DFT results

r2SCAN meta-GGA gives MnBiPbO6 (#163) a net magnetization of 0.00 μB/atom.

r2SCAN+U predicts that Ni2PbRb3F9 (#164) has a net magnetization of 0.00 μB/atom.

r2SCAN meta-GGA gives NbV2Se4 (C2/m) a net magnetization of 0.00 μB/atom.

r2SCAN+rVV10 predicts that Cr2S2ICl (#25) has a net magnetization of 1.00 μB/atom.

r2SCAN+U predicts that AlFeCuO4 (#4) has a net magnetization of 0.00 μB/atom.

r2SCAN meta-GGA predicts that AgAs2O6 (#12) has a net magnetization of 0.00 μB/atom.

r2SCAN meta-GGA gives RuMn3Hf4 (#123) a net magnetization of 0.34 μB/atom.

r2SCAN+U predicts that Li3MnP2O8 (#15) has a net magnetization of 0.29 μB/atom.

r2SCAN+U gives FePbLi4O6 (#5) a net magnetization of 0.00 μB/atom.

r2SCAN meta-GGA predicts that TaCoRhGa (F-43m) has a net magnetization of 0.50 μB/atom.

r2SCAN+rVV10 predicts that SrMn2Sb2 (P-3m1) has a net magnetization of 0.00 μB/atom.

r2SCAN+rVV10 gives Pb5Cu2(CO3)(SO4)3(OH)6 (Pmn21) a net magnetization of 0.00 μB/atom.

r2SCAN+U+rVV10 predicts that MoRb2I5Br (#42) has a net magnetization of 0.00 μB/atom.

r2SCAN meta-GGA gives Ga4Ba3 (#71) a net magnetization of 0.04 μB/atom.

r2SCAN+U predicts that Mn3Fe2TiP6O24 (#1) has a net magnetization of 0.31 μB/atom.

r2SCAN+U+rVV10 gives Mn2AgTlBr8 (#147) a net magnetization of 0.67 μB/atom.

r2SCAN+rVV10 predicts that PdRbI2Br6 (#1) has a net magnetization of 0.00 μB/atom.

r2SCAN meta-GGA predicts that VPd2Pt8 (C2/m) has a net magnetization of 0.00 μB/atom.

r2SCAN meta-GGA predicts that CrCu4Sn (F-43m) has a net magnetization of 0.67 μB/atom.

r2SCAN meta-GGA gives ScCo6Ge6 (P-62m) a net magnetization of 0.00 μB/atom.

r2SCAN meta-GGA predicts that Pt2Ni2Mo (#12) has a net magnetization of 0.00 μB/atom.

r2SCAN meta-GGA predicts that Ru5MnSc4 (#123) has a net magnetization of 0.00 μB/atom.

r2SCAN meta-GGA predicts that SnTi5 (#65) has a net magnetization of 0.00 μB/atom.

r2SCAN+rVV10 predicts that MoVS4 (#187) has a net magnetization of 0.16 μB/atom.